PBEsol run on TaRh2Al (P4/mmm), -2% uniaxial strain along [110] finished: density of states within about 0.2 eV of the Fermi level = 0.490 states/eV per atom, mean Fermi velocity = 6.086 10⁵ m/s, energy relative to the unstrained cell = 4.250 meV/atom, uniaxial stress, positive in tension = -4.806 GPa
rVV10 run on ScBi2Te4 (R-3m, rhombohedral) finished: density of states within about 0.2 eV of the Fermi level = 0.698 states/eV per atom, elastic constant C11 = 56.11 GPa, elastic constant C12 = 17.43 GPa, elastic constant C13 = 28.53 GPa, elastic constant C33 = 54.60 GPa, elastic constant C44 = 3.80 GPa